B2GP-PLYP-D3(BJ)//ωB97X-D3(BJ) run on loss of neutral H2O on electron ionization of gas-phase Al(OH2) to leave Al⁺ and 2 free electrons (remark: not checked against measurements; a structure keeps a stray imaginary mode; the neutral has a lower form) finished: thermochemical threshold Eth(0 K) = 6.18 eV
CCSD(T)//ωB97X-D3(BJ) run on the gas-phase dissociative ionization e⁻ + SiH3(CH2Ph) → SiH2(CH2Ph) + H⁺ + 2 e⁻ (remark: not checked against measurements) finished: thermochemical threshold Eth(0 K) = 17.52 eV
ωB97M-V//ωB97X-D3(BJ) run on B(PH3)⁻ formation by electron attachment to gas-phase BCl(PH3) with loss of a neutral chlorine atom (remark: not checked against measurements; a ground state's spin is unsure; the neutral has a lower form) finished: thermochemical threshold Eth(0 K) = 4.26 eV
B2GP-PLYP-D3(BJ)//ωB97X-D3(BJ) run on the gas-phase dissociative ionization e⁻ + BBr3 → BBr2⁺ + Br + 2 e⁻ (remark: not checked against measurements) finished: thermochemical threshold Eth(0 K) = 11.26 eV